binary-encounter-Bethe (BEB) theory on G0W0 levels//ωB97X-D3(BJ) run on gaseous 2-C4F8, name: (E)-octafluoro-2-butene (remark: not checked against measurements) finished: total electron ionization cross section at 12 eV = 0.0214 Å², total electron ionization cross section at 15 eV = 0.237 Å², total electron ionization cross section at 20 eV = 1.61 Å², total electron ionization cross section at 30 eV = 5.94 Å², total electron ionization cross section at 50 eV = 11.2 Å², total electron ionization cross section at 70 eV = 13.6 Å²
r2SCAN+rVV10 run on trisilylamine adsorbed on Ge(100)-(2×1), with one Cl on each dimer atom, coverage 0.78 × 10¹⁴ cm⁻², molecular state (remark: not checked against measurements; at best metastable, as a reacted form is lower in r2SCAN+rVV10) finished: ΔE_ads (negative means binding) = -0.35 eV
harmonic transition-state theory on RPBE//rev-vdW-DF2 run on the reaction Si2H6* → SiH3SiH2* + H* on Ni-terminated δ-Ni2Si(100) (axes b < a < c) precovered with 2.9 CH2CHCH2 per nm², 1.05 nm² cell (remark: the layer rearranges into a higher form than its reference, and a lower one may exist; an adsorbate has partly split) finished: log10 of the backward rate constant in site⁻¹ s⁻¹ at 300 °C and unit coverages = 11.7
PBEsol on HSE06 geometries run on beta-gallium sesquioxide (C2/m), C atom occupying an O lattice site neighboring a Sn atom occupying a Ga lattice site (CO–SnGa), charge 0, spin 1/2, on the Ga site with 6 O at a mean 2.00 Å and the O site with 3 Ga at a mean 1.87 Å, about Cs symmetry, nucleus: O with 3 Ga at 1.86 to 1.95 Å, 2.99 Å from the atom with the most spin, mean of 2 alike (remark: this charge is never the stable one) finished: isotropic ¹⁷O hyperfine constant A_iso = -5.77 MHz, ¹⁷O dipolar hyperfine coupling T (A∥ = a_iso + 2T) = -2.68 MHz, ¹⁷O quadrupole coupling constant = 4.90 MHz, Voronoi atomic spin population ρ = 0.015 electrons
ωB97M-V/SMD//B3LYP-D4 with 12 explicit outer waters run on aqueous species SnI(H2O)5⁺, pentagonal pyramidal, singlet finished: total intrinsic atomic orbital (IAO) charge on the outer waters = 0.31 e
LAK on r2SCAN geometries run on glassy InGaZnO4, Ga atom (bonded to 4 O; to 5 O without the defect; 2.43 Å from the defect) at an O vacancy (charge +2; the missing O was bonded to 2 Ga and 1 Zn; nearest metals Zn at 2.1 Å, Ga at 2.4 Å, Zn at 2.9 Å, Ga at 2.9 Å and In at 3.1 Å) (remark: such values missed their lab check; a learned potential made the glass) finished: NQCC C_Q for Ga-71 = -17.5 MHz
HSE06 hybrid DFT run on near-interface carbon interstitial in SiO2/4H-SiC(11-20), 4.6 Å from interface 2 in the amorphous SiO2 layer, with 1 O and 1 Si nearest neighbors at charge +2 versus 1 O and 2 Si at charge -2 (remark: one site in one model) finished: net spin moment of the cell at charge -2 = 0.00 μB, shortest bond length of the C atom, to O, charge state -2 = 1.464 Å, q_IAO(C), charge state -2 = -0.88 e
r2SCAN+rVV10 on rescaled r2SCAN geometries run on RuTi (Pm-3m), interstitial O, most stable site, O next to 2 Ru and 4 Ti, O taken from H2O with release of H2 (remark: not checked against measurements) finished: solution energy E_sol excluding zero-point energy = 0.84 eV, ZPE-corrected solution energy (ZPE from r2SCAN) = 0.62 eV
r2SCAN+rVV10 run on ZrCp(NMe2)3 adsorbed on fluorinated rutile SnO2(110), with 4.7 terminal F and 4.7 bridging F per nm², coverage 0.78 per nm², intact (remark: not checked against measurements; the gap nearly closes, so it's sensitive to the cell and method; a lower structure may have been missed; depends on the slab's thickness; at best metastable, as a reacted form is lower in r2SCAN+rVV10) finished: ΔE_ads (negative means binding) = -2.02 eV
r2SCAN meta-GGA run on zinc-blende gallium monoarsenide, Zn atom occupying a Ga lattice site neighboring a Ga vacancy (ZnGa–VGa), total spin moment of 1 μB in the -1 charge state and 0 μB in the -2 charge state (remark: the same atoms are lower as another defect; the spin is unsure; the pair isn't bound at some charges; such energies were too low in their lab check) finished: photon energy of vertical emission on electron capture at charge -1, if radiative = 0.44 eV, vertical optical ionization energy, hole to the valence band, initial charge state -1 = 0.52 eV
HISS run on 4H-carborundum (P6_3mc), O atom occupying a C lattice site neighboring a H interstitial (O_C–H_i), cubic-like C lattice site (k), N↑ − N↓ = 0 at charge +1 and 1 at charge 0 (moments in μB), local-minimum but not lowest-energy structure at charge +1 (remark: such values missed their lab check) finished: optical ionization energy (vertical) for electron detrapping from charge 0 = 1.00 eV, vertical emission energy for radiative capture of a hole by the defect in charge state 0 = 2.68 eV
rev-vdW-DF2 run on Cl abstraction from adsorbed SiCl3N(C(CH3)(NCH(CH3)2))(CH(CH3)2) to give adsorbed SiCl2N(C(CH3)(NCH(CH3)2))(CH(CH3)2) and adsorbed Cl on the Ni/Si-terminated NiSi(010) surface (axes b < a < c) (remark: this method missed its lab check) finished: TS energy vs. gas-phase reactant = -0.75 eV